Calculated properties

[HSE06+D3(BJ)] BiSc3S2Te4 (R3m): mean electron effective mass = 0.60 electron masses
[r2SCAN+D3(BJ)] LiScAlBiO6 (R3): mean electron effective mass = 0.48 electron masses
[r²SCAN] LiYPtPb (F-43m): mean electron effective mass = 0.10 electron masses
[WC] RbBaSrO6I (R3): mean electron effective mass = 0.62 electron masses